DFT results

Ge on Ga's site with added H near the interface of Al2O3 on GaN(0001), 3.5 Å into the GaN from interface 1, the Ga face, (0001), of GaN against Al2O3 by r2SCAN meta-GGA (remark: one site in one model; not checked against measurements) => binding energy (positive if bound) relative to interstitial H 5.1 Å into the GaN (Fermi level at the CBM of GaN) 0.76 eV